{"formula": "YZrP", "sg": "I4/mmm", "xc": "DFT-r2SCAN", "computed band gap [eV]": 0.00}